Formula & Space group & Case & Method & D(E) averaged from about 0.4 eV below to about 0.4 eV above E$_{F}$ [states/eV per atom] \\
\hline
Zr$_{3}$C$_{2}$ & R$\bar{3}$m & neutral carbon vacancy, simulation box of 35 atoms & HLE17 & 0.673 \\